- PdTa2S5 [C2/m, no. 12]: r²SCAN CIE L* 62, redness (a*) -1, CIELAB b* -3, CIELAB chroma C* 3